{"formula": "ordered NbW0.5Mo0.5", "case": "(110)-oriented film, approx. thickness 9 Å, Cr instead of the outermost Mo", "xc": "r²SCAN", "net spin moment [μB/atom]": 0.30}
{"formula": "rhombohedral holmium oxide fluoride", "xc": "r²SCAN", "net spin moment [μB/atom]": 1.33}
{"formula": "La2YMn4Sn4", "sg": "No. 71", "xc": "HSEsol", "remark": "not the ground state", "net spin moment [μB/atom]": 1.56}
{"formula": "MgMnGe", "case": "(100)-oriented film, slab thickness of about 8 Å", "xc": "r²SCAN", "net spin moment [μB/atom]": 1.10}
{"formula": "VPd3", "sg": "No. 194", "case": "(0001) surface plane, film 4.4 angstroms in thickness", "xc": "HSE", "net spin moment [μB/atom]": 0.54}
{"formula": "rock-salt neptunium monotelluride", "xc": "DFT-LDA", "net spin moment [μB/atom]": 2.19}
{"formula": "NpFe2Si2", "sg": "I4/mmm", "case": "(100) surface, 7.8 Å film", "xc": "GGA-PBEsol", "remark": "doubtful", "net spin moment [μB/atom]": 0.30}
{"formula": "Fe4NiInGa", "sg": "No. 8", "xc": "GGA-PBEsol", "net spin moment [μB/atom]": 1.26}